ωB97X-D3(BJ) gives gaseous ReOBr (name: bromooxorhenium) a d(Re–O) of 1.656 Å, a d(Re–Br) of 2.356 Å and an angle between the Re–Br and Re–O bonds of 132 deg.
ωB97X-D3(BJ) gives gaseous ReO2Me (name: methyldioxorhenium) a central atom–ligand distance d(Re–O) of 1.681 Å, a d(Re–C) of 2.019 Å, an angle between the Re–C and Re–O bonds of 118 deg and an O–Re–O angle of 117 deg.
ωB97X-D3(BJ) gives gaseous ReO3⁺ (singlet, cation of: rhenium trioxide) a central atom–ligand distance d(Re–O) of 1.667 Å, a min ∠O-Re-O of 106 deg and a largest ∠O–Re–O of 107 deg.
ωB97X-D3(BJ) predicts that gaseous ReO3⁻ (singlet, anion of: rhenium trioxide) has a central atom–ligand distance d(Re–O) of 1.723 Å and an O–Re–O angle of 120 deg.